Calculated properties

- near-interfacial H_i defect in an a-Y2O3/a-SiO2 stack, on the a-Y2O3 side, 3.8 Å from interface 1, bonds: 1 O at charge +2, 3 Y at charge -1: HSE06 (remark: one site in one model; its depth differs with its charge) net spin moment (charge state -1) 0.00 μB, length of the H atom's shortest bond, to Y (charge state -1) 2.242 Å, intrinsic atomic orbital (IAO) charge of the H atom (charge state -1) -0.34 e
- amorphous indium zinc oxide with an atomic In:Zn ratio of 2:1, O atom (bonded to 3 In and 1 Zn; 2.94 Å from the defect) at an O vacancy holding one H (charge +1; as H on metal; the missing O was bonded to 3 In and 1 Zn; nearest metals In at 2.1 Å, In at 2.2 Å, In at 2.5 Å, Zn at 2.7 Å and In at 3.6 Å): r2SCAN (remark: not checked against measurements; a learned potential made the glass; includes a lasting rearrangement of the glass; without the cell's charged background, about 0.2 eV higher per unit of positive charge; with the core hole its sign may differ) initial-state O 1s binding-energy shift (relative to its element's mean in the defect-free film) 0.01 eV, initial-state O 1s binding-energy shift (relative to the same atom without the defect) -0.14 eV